{"formula": "Ti₂ZrPbO₇", "sg": "P2₁/m, no. 11", "xc": "HSE", "volume [Å³/atom]": 12.9}